Calculated properties

orthorhombic SnCaN2(100) (Pna2_1, orthorhombic), against: water | HSE06, with the vacuum from r²SCAN | ionisation energy by HSE06: 4.90 eV | electron affinity by HSE06: 2.43 eV
trigonal Cd2CaAs2(11-20) (P-3m1, trigonal) | HSE06, with the vacuum from r²SCAN | ionisation energy by HSE06: 4.37 eV | electron affinity by HSE06: 3.30 eV